DFT results

Crystal	Symmetry	Theory	Result
BaPd4Sn4	I4/m	r2SCAN	elastic modulus c11 121 GPa; elastic modulus c12 84.7 GPa; elastic modulus c13 41.5 GPa; elastic modulus c33 179 GPa; elastic modulus c44 12.8 GPa; elastic modulus c66 38.7 GPa
Cd1 Cl5 K2 Tl1	Immm	r2SCAN+rVV10	valence-band separation Ev1 − Ev2 0.12 eV